First-principles data

| Formula | Symmetry | Case | Functional | Result |
|---|---|---|---|---|
| Ac2CoInO6 | Fm-3m | spin-restricted | r2SCAN+U | density 9.35 g/cm³ |
| Mn4Co8Sn3Sb | Pm-3m | - | DFT-r2SCAN | density 9.21 g/cm³; energy above competing phases -2 meV/atom; cohesive energy 4.09 eV/atom; states at Fermi level 0.31 per eV per atom |